| Compound | Symmetry | Case | Theory | Remark | Result |
|---|---|---|---|---|---|
| ordered Hf₀.₇₅Zr₀.₂₅S₂ | R-3m | H interstitial defect (Hᵢ) | r2SCAN+rVV10 with HSE06 band edges | - | charge-state transition level (+/0) referenced to the VBM 1.68 eV; charge-state transition level (+/0) under the CBM 0.02 eV; charge-state transition level (0/-) referenced to the VBM 1.68 eV; charge-state transition level (0/-) under the CBM 0.02 eV |
| NdP₅(1 1 0) | P2₁/m | outermost layer a half-occupied layer of P, subsurface NdP, from the bulk band edges | r2SCAN | 4f levels left out | valence band maximum below the vacuum level 4.6 eV |
| NaBa4Sb3O12 | Im-3m | Ba on Na's site | r2SCAN with HSE06 band edges | further charges may be stable | charge-state transition level (+/0) referenced to the VBM 3.57 eV; charge-state transition level (+/0) under the CBM 0.01 eV |
| IrP2 | P21/c | P vacancy, site 4e at 0.34 0.62 0.13, in the growth that favours it most | r2SCAN with HSE06 band edges | further charges may be stable | formation energy in the +2 charge state with the Fermi level at the valence band maximum 2.54 eV; formation energy in the +1 charge state with the Fermi level at the valence band maximum 2.18 eV; formation energy in the 0 charge state with the Fermi level at the valence band maximum 2.84 eV; formation energy in the -1 charge state with the Fermi level at the valence band maximum 3.75 eV; formation energy in the -2 charge state with the Fermi level at the valence band maximum 5.25 eV; formation energy in the -3 charge state with the Fermi level at the valence band maximum 7.00 eV |